{"compound": "Mo(110) (clean) vs. a-TiO2 (4.1 OH nm⁻²)", "system": "initial uptake of MoCl5 with no inhibitor, precursor supplied at 10 Pa", "method": "transition-state theory on optB88-vdW//r2SCAN+rVV10 (no better than guessing on published processes)", "remark": "r2SCAN+rVV10 missed its lab check on sticking probabilities; first steps on ideal surfaces, not a film's selectivity; one patch of a glass that a learned potential made; this approach missed its lab check on selectivity; uptake on Mo(110) may be too high", "log10 of the uptake rate on Mo(110) over that on TiO2 (250 °C)": 0.0, "log10 of the uptake rate on Mo(110) over that on TiO2 (400 °C)": 0.2, "log10 of the uptake rate on Mo(110) over that on TiO2 (550 °C)": 0.8}